* zinc blende ZnS, Ti_Zn center, spin-polarized, total moment 0 μB at charge state +2 and 1 μB at charge state +1: HISS (remark: this method missed its lab check) trap level E_t − E_v (2+/1+) 0.47 eV, trap depth E_c − E_t (2+/1+) 3.45 eV